At the RPBE on r2SCAN geometries level, Ga migration by the interstitial mechanism in HfN (Fm-3m) (remark: not checked against measurements) shows an energy of the true interstitial relative to the lowest-energy configuration, in which it occupies a host site of 3.22 eV.